[r2SCAN+rVV10] Bi2 Br9 Rb3 (space group P-3m1): density = 4.49 g/cm³, energy above competing phases = 26 meV/atom, cohesive energy = 2.84 eV/atom [lab value: Bi2 Br9 Rb3 (phase not stated): density 4.51 g/cm³ (single crystal)]
[r2SCAN+U] Ca2 Co1 Fe1 O6 (space group P2₁/c): density = 4.55 g/cm³, states at Fermi level = 0.014 per eV per atom
[r2SCAN meta-GGA] Au1 Fe1 Se2 (space group Pna2₁): density = 7.19 g/cm³, cohesive energy = 3.49 eV/atom
[r2SCAN meta-GGA] Al1 Ge1 Li1 O4 (space group R3): density = 3.38 g/cm³, energy above competing phases = -18 meV/atom, cohesive energy = 5.43 eV/atom
[r2SCAN meta-GGA] TlMnTe2 (space group R-3m): density = 7.35 g/cm³, cohesive energy = 2.91 eV/atom, states at Fermi level = 0.404 per eV per atom
[r2SCAN+rVV10] Br1 Hg1 I1 (space group Cmc2₁): density = 6.32 g/cm³, energy above competing phases = 6 meV/atom, cohesive energy = 1.66 eV/atom
[r2SCAN meta-GGA] Be1 Mn1 Nb1 (space group Pnma): density = 6.63 g/cm³, energy above competing phases = -8 meV/atom, cohesive energy = 4.63 eV/atom, states at Fermi level = 0.42 per eV per atom
[r2SCAN+rVV10] Nb1 O2 (space group P2₁/c), no spin: density = 6.47 g/cm³, cohesive energy = 6.95 eV/atom, states at Fermi level = 0.218 per eV per atom [lab value: Nb1 O2 (I41/a): density 5.9 g/cm³ (single crystal, 293 K); Nb1 O2 (tetragonal, I41/a): cohesive energy 6.9272 eV per atom (0 K)]
[r2SCAN meta-GGA] B2 O12 Ta3 Tl3 (space group P-62m): density = 8.48 g/cm³, energy above competing phases = 5 meV/atom, cohesive energy = 6.34 eV/atom
[DFT (PBE)] Ir1 La1 Si1 (space group P2₁3): density = 8.98 g/cm³, energy above competing phases = -40 meV/atom, cohesive energy = 6.36 eV/atom, states at Fermi level = 0.32 per eV per atom
[r2SCAN+U] Al1 Li3 Mo2 O6 (space group R3m): density = 5.15 g/cm³, states at Fermi level = 0.06 per eV per atom
[r2SCAN meta-GGA] Hf1 Lu2 O6 Sr1 (space group P2₁), no spin: density = 8.88 g/cm³, cohesive energy = 7.07 eV/atom
[r2SCAN meta-GGA] Cr2 H12 Li5 (space group C2/m): density = 1.57 g/cm³, energy above competing phases = 30 meV/atom, cohesive energy = 2.52 eV/atom
[DFT (PBE)] B7 N9 Si2 (space group R3m): density = 2.03 g/cm³, energy above competing phases = 92 meV/atom, cohesive energy = 6.67 eV/atom
[r2SCAN+U] F6 Na1 Ni1 Rb2 (space group I4/mmm): density = 4.21 g/cm³, energy above competing phases = -20 meV/atom
[DFT (PBE)] K1 Tb1 Te4 (space group P4/nbm): density = 5.60 g/cm³